First-principles data

single Ag adatom on bare rutile TiO2(110) by r2SCAN+rVV10 (remark: may depend on the cell and k-mesh; depends on the slab's thickness) → shortest interatomic distance to O at the top of the lowest hopping barrier 2.21 Å, height above the topmost atom of the clean surface at the saddle point of the lowest-barrier hop 1.63 Å, net Bader charge at the saddle point of the lowest-energy hopping path 0.73 e, absolute Hirshfeld spin moment of the adatom at the saddle point of the easiest hop 0.00 Bohr magnetons